Simulation summary

- CaMoB₄ in P6/mmm: HSE06 hybrid DFT bulk elastic modulus 206 GPa
- Ca2AuN in R-3m: DFT (PBEsol) bulk elastic modulus 62 GPa
- Zr₃GaC in Pm3̄m: PET-MAD-S 1.6 (machine-learned potential) bulk elastic modulus 129 GPa
- Mg₂TaAlB₈ in P6/mmm: SevenNet-l3i5 (machine-learned potential) bulk elastic modulus 153 GPa
- Cu₂SnSSe₂ in Cmc2₁: MACE-MPA-0 (machine-learned potential) bulk elastic modulus 53 GPa
- Ta2Rh2In in I4/mmm: PET-OMAD-S (machine-learned potential) bulk elastic modulus 168 GPa
- HfVSi2O7 in C2: HISS bulk elastic modulus 171 GPa
- Zn₂Ni₃Si in R3̄m: PET-OMat-S (machine-learned potential) bulk elastic modulus 150 GPa